{"compound": "am-Al2O3 with 7.2 F per nm² of surface", "system": "ligand transfer F* + AlCl(CH3)2 → Cl* + AlF(CH3)2, which hands Cl to a top Al atom (originally bonded to 2 O and 2 F), 1.11 nm² cell", "method": "r²SCAN+rVV10", "remark": "one patch of a glass that a learned potential made; the surface is metastable, as it has a lower form", "equilibrium length of the newly formed Cl-Al bond in the optimized product structure [angstrom]": 2.08}